magnesium oxide, Mg vacancy complexed with N substituting for O; PBE0 (remark: N_O–v_Mg can rearrange into a lower defect); (-/+) CTL above the VBM: 2.39 eV; (2-/-) CTL above the VBM: 2.64 eV; (3-/2-) CTL above the VBM: 4.77 eV